amorphous indium gallium zinc oxide with an atomic ratio of In:Ga:Zn = 5:1:3, O atom (bonded to 1 In, 1 Ga and 1 Zn; to 1 In, 1 Ga and 2 Zn without the defect; 2.49 Å from the defect) at interstitial H (charge +1; as a hydroxyl; nearest metals Ga at 2.4 Å, Zn at 2.5 Å, Zn at 2.6 Å, Zn at 3.1 Å and Ga at 3.2 Å); HSE06 on r2SCAN geometries (remark: such values missed their lab check; a learned potential made the glass; includes a lasting rearrangement of the glass); quadrupole coupling C_Q of ¹⁷O: -5.10 MHz
amorphous indium gallium zinc oxide with an atomic ratio of In:Ga:Zn = 2:2:1, O atom (bonded to 3 In at 2.07 to 2.11 Å), defect-free, quenched sample 8; HSE06 on r2SCAN geometries (remark: such values missed their lab check; a learned potential made the glass); quadrupole coupling C_Q of ¹⁷O: 3.63 MHz
amorphous In-Ga-Zn oxide (In:Ga:Zn = 3:1:1), O atom (bonded to 3 In and 1 Ga; 3.72 Å from the defect) at an O vacancy holding two H (charge +2; as one H on metal and a hydroxyl; the missing O was bonded to 2 In and 2 Zn; nearest metals In at 2.0 Å, Zn at 2.2 Å, In at 2.4 Å, Zn at 2.7 Å and Zn at 3.1 Å); LAK on r2SCAN geometries (remark: such values missed their lab check; a learned potential made the glass); quadrupole coupling C_Q of ¹⁷O: -1.53 MHz
amorphous InGaZnO4, O atom (bonded to 1 In, 1 Ga and 2 Zn; 3.21 Å from the defect) at an O vacancy (charge 0; the missing O was bonded to 2 Ga and 2 Zn; nearest metals Ga at 1.4 Å, Zn at 1.6 Å, Zn at 2.3 Å, Ga at 2.4 Å and Zn at 3.5 Å); HSE06 on r2SCAN geometries (remark: such values missed their lab check; a learned potential made the glass); quadrupole coupling C_Q of ¹⁷O: -2.79 MHz
a-InZnO (In:Zn = 1:1), O atom (bonded to 1 In and 4 Zn; 3.81 Å from the defect) at an O vacancy holding two H (charge +2; as one H on metal and a hydroxyl; the missing O was bonded to 3 In and 1 Zn; nearest metals Zn at 1.9 Å, In at 2.2 Å, In at 2.2 Å, In at 2.7 Å and Zn at 3.3 Å); HSE06 on r2SCAN geometries (remark: such values missed their lab check; a learned potential made the glass; the structure isn't a minimum in HSE06); quadrupole coupling C_Q of ¹⁷O: 2.02 MHz
amorphous indium gallium zinc oxide with an atomic ratio of In:Ga:Zn = 2:1:1, O atom (bonded to 2 In and 1 Ga at 1.80 to 2.20 Å), defect-free, quenched sample 2; LAK on r2SCAN geometries (remark: such values missed their lab check; a learned potential made the glass); quadrupole coupling C_Q of ¹⁷O: 4.34 MHz
a-InGaO (In:Ga = 2:1), O atom (bonded to 2 In and 1 Ga at 1.95 to 2.25 Å), defect-free, quenched sample 2; HSE06 on r2SCAN geometries (remark: such values missed their lab check; a learned potential made the glass); quadrupole coupling C_Q of ¹⁷O: -5.88 MHz
amorphous indium gallium zinc oxide with an atomic ratio of In:Ga:Zn = 1:1:2, O atom (bonded to 1 In and 2 Ga at 1.80 to 2.09 Å), defect-free, quenched sample 2; r2SCAN meta-GGA (remark: such values missed their lab check; a learned potential made the glass); quadrupole coupling C_Q of ¹⁷O: 3.85 MHz; field-gradient asymmetry η: 0.44
amorphous indium gallium zinc oxide with an atomic ratio of In:Ga:Zn = 1:3:6, O atom (bonded to 3 Ga; 2.87 Å from the defect) at an O vacancy holding two H (charge 0; as two H on metals; the missing O was bonded to 1 Ga and 3 Zn; nearest metals Ga at 1.9 Å, Zn at 2.0 Å, Zn at 2.0 Å, Zn at 2.3 Å and Ga at 3.4 Å); LAK on r2SCAN geometries (remark: such values missed their lab check; a learned potential made the glass); quadrupole coupling C_Q of ¹⁷O: 5.70 MHz
amorphous indium gallium zinc oxide with an atomic ratio of In:Ga:Zn = 1:1:4, O atom (bonded to 1 In, 1 Ga and 1 Zn at 1.83 to 2.08 Å), defect-free, quenched sample 1; HSE06 on r2SCAN geometries (remark: such values missed their lab check; a learned potential made the glass; the sign means little, as η is near 1); quadrupole coupling C_Q of ¹⁷O: 4.49 MHz
a-Ga2O3, O atom (bonded to 4 Ga at 1.94 to 2.06 Å), defect-free, quenched sample 2; r2SCAN with semicore states (remark: such values missed their lab check; a learned potential made the glass); quadrupole coupling C_Q of ¹⁷O: -1.97 MHz
a-InGaO (In:Ga = 1:2), O atom (bonded to 1 In and 2 Ga at 1.82 to 2.12 Å), defect-free, quenched sample 1; LAK on r2SCAN geometries (remark: such values missed their lab check; a learned potential made the glass); quadrupole coupling C_Q of ¹⁷O: 4.76 MHz
amorphous indium gallium zinc oxide with an atomic ratio of In:Ga:Zn = 1:3:2, O atom (bonded to 1 In and 3 Zn; 2.99 Å from the defect) at an O vacancy holding one H (charge -1; as H on metal; the missing O was bonded to 2 In and 1 Ga; nearest metals Ga at 1.8 Å, In at 1.8 Å, In at 2.0 Å, Ga at 3.2 Å and Ga at 3.2 Å); HSE06 on r2SCAN geometries (remark: such values missed their lab check; a learned potential made the glass; it may ionize in a larger cell; metals trap two of the electrons, and in HSE06 such forms are almost never as stable as charge +1); quadrupole coupling C_Q of ¹⁷O: -2.74 MHz
a-InGaO (In:Ga = 3:1), O atom (bonded to 4 In; to 3 In without the defect; 3.51 Å from the defect) at interstitial H (charge +1; as a hydroxyl; nearest metals In at 2.7 Å, In at 2.8 Å, In at 2.8 Å, In at 3.0 Å and In at 3.0 Å); LAK on r2SCAN geometries (remark: such values missed their lab check; a learned potential made the glass; includes a lasting rearrangement of the glass); quadrupole coupling C_Q of ¹⁷O: 1.73 MHz
amorphous indium gallium zinc oxide with an atomic ratio of In:Ga:Zn = 5:1:6, O atom (bonded to 1 In, 1 Ga and 2 Zn; 3.43 Å from the defect) at interstitial H (charge +1; as a hydroxyl; nearest metals Zn at 2.3 Å, In at 2.4 Å, In at 2.5 Å, Zn at 2.6 Å and In at 3.0 Å); LAK on r2SCAN geometries (remark: such values missed their lab check; a learned potential made the glass); quadrupole coupling C_Q of ¹⁷O: 2.92 MHz
amorphous In-Ga-Zn oxide (In:Ga:Zn = 2:1:3), O atom (bonded to 2 In and 2 Zn; 2.66 Å from the defect) at an O vacancy (charge +2; the missing O was bonded to 1 In, 1 Ga and 2 Zn; nearest metals Zn at 2.1 Å, Zn at 2.1 Å, In at 2.4 Å, Ga at 2.6 Å and In at 3.0 Å); HSE06 on r2SCAN geometries (remark: such values missed their lab check; a learned potential made the glass); quadrupole coupling C_Q of ¹⁷O: -2.62 MHz